HSE06//r2SCAN+rVV10 run on Ge(110), with one H on each top Ge atom, after replacing 4.4 H per nm² by Br, reaction H(surface) + HBr(g) → Br(surface) + H2(g), 1.36 nm² cell (remark: r2SCAN+rVV10 missed its lab check on metals) finished: mean energy of reaction for building up this coverage from zero = -0.59 eV, ΔEr averaged over the coverage interval starting at 2.2 nm⁻² and ending at this coverage = -0.52 eV
rev-vdW-DF2//r2SCAN+rVV10 run on molybdenum (100) surface, bare before adsorption, with 10.1 × 10¹⁴ Br atoms/cm² adsorbed, reaction Br(g) → Br(surface), 0.79 nm² supercell (remark: r2SCAN+rVV10 missed its lab check; r2SCAN+rVV10's magnetism here may be an artefact) finished: mean energy of reaction for building up this coverage from zero = -3.66 eV